Tm-substituted m-phase HfO₂ (P21/c) with a Tm cation fraction of 6.25% and a compensating O-vacancy fraction of 1.56%, stress-free, one quasi-random Hf30Tm2O63 cell / r2SCAN+rVV10 / average Bader charge per Tm atom: 2.19 e / average Bader charge per Hf atom: 2.72 e / average Bader charge per O atom: -1.36 e